| crystal | system | theory | result |
|---|---|---|---|
| Ti:Hf0.5Zr0.5O2 in the non-polar Pbcn phase, 6.25% Ti on cation sites | clamped to the polar phase's (001) plane at -1% biaxial strain, in its own lowest orientation, one quasi-random Hf15Zr15Ti2O64 cell | r2SCAN+rVV10 | mean Bader charge of Ti 2.38 e; mean Bader charge of Hf 2.74 e; mean Bader charge of Zr 2.71 e; mean Bader charge of O -1.35 e |
| Ti-substituted Pca2₁ ZrO2, 12.5% of cation sites | (001) film at 0% biaxial strain, one quasi-random Zr28Ti4O64 cell | r2SCAN+rVV10 | mean Bader charge of Ti 2.36 e; mean Bader charge of Zr 2.69 e; mean Bader charge of O -1.32 e |
| Ti-substituted Pca2₁ ZrO2, 6.25% of cation sites | clamped to the polar phase's (111) plane at 0% biaxial strain, in its own lowest orientation, one quasi-random Zr30Ti2O64 cell | r2SCAN+rVV10 | mean Bader charge of Ti 2.35 e; mean Bader charge of Zr 2.69 e; mean Bader charge of O -1.33 e |
| antipolar orthorhombic (Pbca) HfO2 with Ti on 6.25% of the cation sites | clamped to the polar phase's (001) plane at -2% biaxial strain, in its own lowest orientation, one quasi-random Hf30Ti2O64 cell | r2SCAN+rVV10 | mean Bader charge of Ti 2.36 e; mean Bader charge of Hf 2.73 e; mean Bader charge of O -1.35 e |